Computed values

With HSE06-D3//r2SCAN+rVV10, we obtain for adsorbed COF₂ on hydroxylated alpha-Al₂O₃(0001), 15.3 bridging OH/nm² (coverage 0.73 per nm², intact) (remark: not checked against measurements) an adsorption energy (negative if bound) of -0.46 eV. Calculations on BuPO3H2 adsorbed on hydroxylated anatase TiO2(001), with 4.7 terminal OH per nm² (coverage 0.78 per nm², intact) with rev-vdW-DF2//r2SCAN+rVV10 (remark: not checked against measurements; the real surface's reconstruction is left out) yield an adsorption energy (negative if bound) of -1.50 eV. Calculations on Si₂H₆ on Si(100)-(2×1) where every dimer carries one OH on one atom and one H on the other, the OH always on the same side of the row (coverage 0.85 per nm², intact) with rev-vdW-DF2//r2SCAN+rVV10 (remark: not checked against measurements; at best metastable, as a reacted form is lower in r2SCAN+rVV10) yield an adsorption energy (negative if bound) of -0.36 eV. With rev-vdW-DF2, we obtain for the Al(C₂H₅)Cl₂ adsorbate on the Al/Sc-terminated Al₃Sc(111) facet (remark: this method missed its lab check) an adsorption energy (negative if bound) of -1.81 eV and a formation energy (against Al(s), CH4(g), HCl(g) and H2(g)) of -2.56 eV. With HSE06-D3//r2SCAN+rVV10, we obtain for H2O adsorbed on 4H-SiC(0001), with one H on each top Si atom (coverage 1.02 per nm², intact) (remark: not checked against measurements) an adsorption energy (negative if bound) of -0.12 eV. Calculations on H₂(ad) on a Ru(0001) slab preloaded with 2.5 acac ligands per nm² (1.59 nm² cell, acac: acetylacetonate) with RPBE//rev-vdW-DF2 (remark: the same calculation in rev-vdW-DF2 missed its lab check on clean surfaces) yield an adsorption energy (negative if bound) of -0.47 eV. With r2SCAN+rVV10, we obtain for Hf(NMe2)4 adsorbed on bare Mo(110) (coverage 0.89 per nm², intact) (remark: this method missed its lab check) an adsorption energy (negative if bound) of -3.71 eV. Calculations on HCl on clean tetragonal SrTiO₃(001) with an outermost TiO₂ layer (coverage 0.83 per nm², intact) with ωB97M-V//r2SCAN+rVV10 (remark: not checked against measurements; the real surface's reconstruction is left out; at best metastable, as a reacted form is lower in r2SCAN+rVV10) yield an adsorption energy (negative if bound) of -0.20 eV.